Crystal	Symmetry	Theory	Result
InLi4O6Os	C2	r²SCAN	m_e* (DOS) 6.8 m0; electron effective density of states (Nc) at room temperature 4.5e+20 cm^-3; energy separation to the next conduction band of the same spin 0.09 eV; hole effective mass 6.4 m0; density of states effective mass of holes 8.9 m0; hole effective density of states (Nv) at room temperature 6.7e+20 cm^-3
tetragonal perovskite F3KMn	I4/mcm	r2SCAN+U	computed E_g^dir 4.26 eV